Task: estimate the an independent-particle absorption spectrum (r²SCAN+rVV10, shifted to HSE06's gap) result for Ca3SnTe4 in I4/mmm.
Answer: birefringence at 589 nm 0.772, refractive index at 589 nm 2.38 and calculated height of the onset of absorption above the band gap 0.00 eV